Calculated properties

With PBEsol+DMFT at 600 K with no U on the anions, we obtain for wurtzite CoO in P63mc a photon energy at which an insulator's DMFT absorption coefficient reaches 5 μm⁻¹ of 3.1 eV, a DMFT absorption coefficient at 633 nm of 2.3 per μm, a DMFT reflectance at 633 nm of 11 %, a paramagnetic band gap in the DMFT optical calculation of 1.2 eV and a solar absorptance αs of the 200 nm insulating film (DMFT) of 29 %.

Calculations on L12 NiFe3 in Pm-3m with r²SCAN yield an E_f of 0.02 eV per atom.